DFT results

[r2SCAN meta-GGA] LiCr2PaO8 (space group I-4m2): mean atoms-in-molecules (AIM) charge on Li = 0.94 e, mean atoms-in-molecules (AIM) charge on Cr = 2.10 e, mean atoms-in-molecules (AIM) charge on Pa = 3.03 e, mean atoms-in-molecules (AIM) charge on O = -1.02 e
[r²SCAN+rVV10] Na3GaBr4 (space group Cmmm): mean atoms-in-molecules (AIM) charge on Na = 0.88 e, mean atoms-in-molecules (AIM) charge on Ga = 0.65 e, mean atoms-in-molecules (AIM) charge on Br = -0.82 e